{"formula": "YbMnO4", "sg": "I41/amd", "xc": "r2SCAN+U", "mean Bader basin volume (Yb) [Å³]": 11.7, "mean Bader basin volume (Mn) [Å³]": 7.6, "mean Bader basin volume (O) [Å³]": 14.1}
{"formula": "tetragonal MgV4Ru5", "sg": "P4/mmm, tetragonal", "xc": "r2SCAN", "mean Bader basin volume (Mg) [Å³]": 5.2, "mean Bader basin volume (V) [Å³]": 9.2, "mean Bader basin volume (Ru) [Å³]": 19.0}
{"formula": "orthorhombic Bi2CoPtO8", "sg": "Cmmm, orthorhombic", "xc": "r2SCAN+U", "mean Bader basin volume (Bi) [Å³]": 13.1, "mean Bader basin volume (Co) [Å³]": 9.1, "mean Bader basin volume (Pt) [Å³]": 12.6, "mean Bader basin volume (O) [Å³]": 12.3}
{"formula": "hexagonal LaPt4B", "sg": "P6/mmm, hexagonal", "xc": "r2SCAN", "mean Bader basin volume (La) [Å³]": 19.7, "mean Bader basin volume (Pt) [Å³]": 18.6, "mean Bader basin volume (B) [Å³]": 6.4}
{"formula": "monoclinic Tl3La2AcSe6", "sg": "C2/m, monoclinic", "xc": "r2SCAN+rVV10", "mean Bader basin volume (Tl) [Å³]": 32.5, "mean Bader basin volume (La) [Å³]": 22.4, "mean Bader basin volume (Ac) [Å³]": 25.8, "mean Bader basin volume (Se) [Å³]": 36.8}
{"formula": "monoclinic barium americate", "sg": "C2/c, monoclinic", "xc": "r2SCAN", "mean Bader basin volume (Ba) [Å³]": 24.0, "mean Bader basin volume (Am) [Å³]": 15.5, "mean Bader basin volume (O) [Å³]": 14.7}
{"formula": "monoclinic C18H8S6", "sg": "P21/c, monoclinic", "xc": "r2SCAN+rVV10", "mean Bader basin volume (C) [Å³]": 10.5, "mean Bader basin volume (H) [Å³]": 6.5, "mean Bader basin volume (S) [Å³]": 25.2}
{"formula": "tetragonal YIrCuGe2", "sg": "I-4m2, tetragonal", "xc": "r2SCAN", "mean Bader basin volume (Y) [Å³]": 15.5, "mean Bader basin volume (Ir) [Å³]": 22.3, "mean Bader basin volume (Cu) [Å³]": 13.2, "mean Bader basin volume (Ge) [Å³]": 17.7}
{"formula": "tetragonal Rh2AsTe", "sg": "P4mm, tetragonal", "xc": "r2SCAN+rVV10", "mean Bader basin volume (Rh) [Å³]": 18.2, "mean Bader basin volume (As) [Å³]": 22.3, "mean Bader basin volume (Te) [Å³]": 28.4}
{"formula": "hexagonal LiYbBi", "sg": "P63mc, hexagonal", "xc": "r2SCAN+rVV10", "mean Bader basin volume (Li) [Å³]": 3.8, "mean Bader basin volume (Yb) [Å³]": 19.6, "mean Bader basin volume (Bi) [Å³]": 50.3}
{"formula": "Ba4BiSn3O12", "sg": "Im-3m", "xc": "r2SCAN", "mean Bader basin volume (Ba) [Å³]": 22.5, "mean Bader basin volume (Bi) [Å³]": 13.3, "mean Bader basin volume (Sn) [Å³]": 9.8, "mean Bader basin volume (O) [Å³]": 13.6}
{"formula": "triclinic TiV2Te6", "sg": "P-1, triclinic", "xc": "r2SCAN+rVV10", "mean Bader basin volume (Ti) [Å³]": 10.8, "mean Bader basin volume (V) [Å³]": 11.5, "mean Bader basin volume (Te) [Å³]": 35.0}